Computed values

Formula; Space group; Functional; Remark; Result
orthorhombic Al1 Ga3 N4; Amm2; HSE06 with spin-orbit coupling where it matters, at 300 K; -; density of states effective mass of holes calculated with the HSE06 hybrid functional 1.15 m_0
(11-21)-oriented hexagonal Na1 Rb2 surface; P6_3/mmc; r²SCAN+rVV10; perhaps lowered by a distortion; γ_surf 0.10 J/m^2